Simulation summary

vdW-DF-C09 gives monoclinic Al6Cu5Ni (space group P2/m) (remark: doubtful) a density of states within about 0.4 eV of the Fermi level of 0.236 states/eV per atom.
PBE0 gives Hg4Sr3ZnO8 (space group R-3m) a calculated band gap of 4.22 eV.
DFT-LDA gives the trigonal AuCo2Cu3Sn6(11-20) surface (space group P312) (7.0 Å thick) a work function of 4.40 eV.
BEEF-vdW predicts that W-site Mo (site 1 of 3) in trigonal S5Se3TaW3 (space group P3m1) (site fraction 1/9) has a density of states within about 0.4 eV of the Fermi level of 0.193 states/eV per atom.